DFT results

Crystal; Space group; System; Theory; Remark; Mean distance to the nearest neighbour [Å]; Distance between the film's outermost nuclei [Å]; Shortest distance between two atoms [Å]
Mg3Gd; Fm-3m; (110) surface, 5.1 Å film; GGA-PBEsol; not the ground state; 3.134; 3.471; 3.113
Fe2PtNi4; Cm; (010) surface, 6.4 Å film; r²SCAN; -; 2.409; 5.239; 2.326
intermetallic LaIrAl2; Cmcm, orthorhombic; (001) slab, 3.7 Å thick layer; r²SCAN; -; 2.570; 2.568; 2.511
intermetallic Pt4Zn3Ga; I4/mmm, tetragonal; (100) slab, 4.0 Å thick layer; r²SCAN; -; 2.564; 2.608; 2.526
intermetallic YScCu; I4mm, tetragonal; (110) slab, 7.0 Å thick layer; r²SCAN; -; 2.762; 4.869; 2.669
intermetallic MoAl2; Cmcm, orthorhombic; (001) slab, 7.3 Å thick layer; r²SCAN; -; 2.593; 5.577; 2.586
Hg2Zn3Te5; I-4m2; (100) surface, 4.4 Å film; GGA-PBEsol; -; 2.614; 2.860; 2.557
intermetallic MgScZnIn; F-43m, cubic; (110) slab, 16.8 Å thick layer; r²SCAN; -; 2.923; 15.21; 2.837
SrNiSi3 (strontium nickel silicide); I4mm, tetragonal; (100) slab, 8.3 Å thick layer; r²SCAN; -; 2.467; 6.588; 2.214
PdGaO2 (palladium gallium oxide); R-3m, rhombohedral; (11-20) slab, 7.3 Å thick layer; r²SCAN; -; 1.928; 5.912; 1.833
intermetallic NbRuRhAl; P4mm, tetragonal; (110) slab, 8.5 Å thick layer; r²SCAN; -; 2.560; 6.787; 2.515
Cs2AgNbS4 (cesium silver niobium sulfide); Fddd, orthorhombic; (010) slab, 17.6 Å thick layer; HSE; -; 2.618; 16.66; 2.264